[RPBE] zinc-blende AsGa, (110) surface plane, thickness t = 18.1 Å: ionization potential (IP) = 4.8 eV; vs expt.: ionisation energy 5.4 eV (single crystal, (110) face, cleaved surface, photoelectric yield spectra)